Calculated properties

Compound  Space group  Functional  Result
KNO  C2/m  r2SCAN meta-GGA  crystallographic density Dx 2.45 g cm⁻³; energy above the convex hull of competing phases 22 meV atom⁻¹; energy of cohesion 3.67 eV/atom
SrMg2N2  P-3m1  r2SCAN meta-GGA  crystallographic density Dx 3.81 g cm⁻³; energy above the convex hull of competing phases -30 meV atom⁻¹; energy of cohesion 3.83 eV/atom
L11 AgPt  -  r2SCAN meta-GGA  crystallographic density Dx 15.70 g cm⁻³; energy of cohesion 4.36 eV/atom; total DOS at the Fermi energy 0.39 per eV per atom
I2La2Pt  R-3m, No. 166  rev-vdW-DF2  crystallographic density Dx 6.90 g cm⁻³; total DOS at the Fermi energy 0.228 per eV per atom
NNa3O4  Cm, No. 8  r2SCAN meta-GGA  crystallographic density Dx 2.63 g cm⁻³; energy above the convex hull of competing phases 54 meV atom⁻¹; energy of cohesion 3.52 eV/atom
AsCuIY  P-3m1, No. 164  r2SCAN meta-GGA  crystallographic density Dx 5.63 g cm⁻³; energy above the convex hull of competing phases 21 meV atom⁻¹; energy of cohesion 4.18 eV/atom
Al2La5Mg  Amm2, No. 38  DFT (PBEsol)  crystallographic density Dx 5.67 g cm⁻³; total DOS at the Fermi energy 1.09 per eV per atom
H2PdSr  P4/mbm, No. 127  r2SCAN meta-GGA  crystallographic density Dx 5.85 g cm⁻³; energy of cohesion 3.23 eV/atom; total DOS at the Fermi energy 0.106 per eV per atom
P3Pd9Si2Sr  P63/mmc, No. 194  r2SCAN meta-GGA  crystallographic density Dx 7.81 g cm⁻³; energy of cohesion 4.51 eV/atom; total DOS at the Fermi energy 0.538 per eV per atom
LaO3PdRb  C2/m, No. 12  r2SCAN meta-GGA  crystallographic density Dx 6.19 g cm⁻³; energy above the convex hull of competing phases -18 meV atom⁻¹; energy of cohesion 5.05 eV/atom
Cl3GeRb  Pna21, No. 33  r2SCAN meta-GGA  crystallographic density Dx 2.77 g cm⁻³; energy above the convex hull of competing phases 18 meV atom⁻¹; energy of cohesion 3.20 eV/atom
BaSe3Ti  Cmc21, No. 36  r2SCAN+rVV10  crystallographic density Dx 5.43 g cm⁻³; energy above the convex hull of competing phases -5 meV atom⁻¹; energy of cohesion 4.83 eV/atom; total DOS at the Fermi energy 0.05 per eV per atom